1. amorphous InGaZnO4 of low density (5.53 g/cm³), In atom (neighbours O at 2.01, 2.11, 2.17, 2.19 and 2.20 Å; nearest metal In at 3.13 Å; 2.55 Å from the defect) at interstitial H (charge +1; as a hydroxyl; nearest metals In at 2.5 Å, Zn at 2.6 Å, In at 2.6 Å, Zn at 2.7 Å and Ga at 2.9 Å): r2SCAN (remark: not checked against measurements; a learned potential made the glass; includes a lasting rearrangement of the glass; without the cell's charged background, about 0.2 eV higher per unit of positive charge; with the core hole its sign may differ) In 1s binding energy shift without final-state effects, relative to the In average in the defect-free film 0.23 eV, initial-state ΔBE(In 1s) vs. the same atom without the defect -0.23 eV
2. amorphous In-Ga-Zn oxide (In:Ga:Zn = 2:1:1), In atom (bonded to 6 O; 3.75 Å from the defect) at an O vacancy (charge 0; the missing O was bonded to 3 In; nearest metals In at 1.7 Å, In at 1.9 Å, In at 2.3 Å, In at 3.1 Å and Ga at 3.3 Å): r2SCAN (remark: not checked against measurements; a learned potential made the glass; with the core hole its sign may differ) In 1s binding energy shift without final-state effects, relative to the In average in the defect-free film 0.33 eV, initial-state ΔBE(In 1s) vs. the same atom without the defect -0.05 eV